Task: estimate the LDA result for Al$_{2}$RuTi (F$\bar{4}$3m) (remark: doubtful: it includes the strain energy of another functional's geometry).
Answer: formation energy -0.57 eV/atom

Task: estimate the PBEsol result for Ru$_{2}$BaBP (I4mm).
Answer: elastic constant C33 108.2 GPa, elastic constant C44 29.79 GPa, Drude plasma energy (mean over directions) 2.719 eV, Drude plasma energy (in the basal plane) 2.964 eV, Drude plasma energy (along c) 2.147 eV and resistivity times mean free path, ρλ (mean over directions) 34.10 10⁻¹⁶ Ω m²

Q: What does rVV10 give for GeSnS3Te (P3m1) (-1% biaxial strain in the (0001) plane)?
A: The volume is 23.8 Å³/atom.

Task: estimate the PBEsol result for V2Ir3Ga (P4/mmm).
Answer: bulk modulus 279 GPa

Task: estimate the TPSSh result for NiAs-type magnesium telluride (P6$_{3}$/mmc) (+1% biaxial strain parallel to (0001)).
Answer: calculated smallest direct gap 2.556 eV
Experimentally, unstrained MgTe (zincblende, F-43m) has a band gap of 3.4 eV (direct, low temperature).

Q: What does r2SCAN give for InHgPTe (R3m)?
A: The density of states within about 0.2 eV of the Fermi level is 0.027 states/eV per atom.

Task: estimate the PBEsol result for barium aluminum tantalate (Fm$\bar{3}$m) (at 2 gigapascals).
Answer: calculated smallest direct gap 3.616 eV

Task: estimate the r2SCAN result for SiGeO$_{4}$ (P2/c).
Answer: volume 8.4 Å³/atom